Calculated properties

When Ag2InAlTe4 [Pmn21] is calculated with DFT-r2SCAN, the mean atomic volume is 32.4 A^3/atom.